DFT results

K3Y15Sn4Se14 (P-1)
functional: DFT-r2SCAN
shear modulus of elasticity: 35 GPa
modulus of elasticity: 87 GPa

monoclinic CrZr₂VN₄ (Cm)
functional: DFT-r2SCAN
shear modulus of elasticity: 166 GPa
modulus of elasticity: 406 GPa